We ran r2SCAN on MnPd8Bi2 (No. 71) and found that its density of states at the Fermi energy including spin-orbit interaction is 0.34 per eV per atom.
When SrCaAu2In4 (Amm2) is calculated with r2SCAN, the density of states at the Fermi energy including spin-orbit interaction is 0.30 per eV per atom.